DFT results

When BiO4Y (C2/c, #15) is calculated with DD-r2SCANH with spin-orbit coupling, the bandgap difference (lowest direct − fundamental, DD-r2SCANH) is 0.29 eV.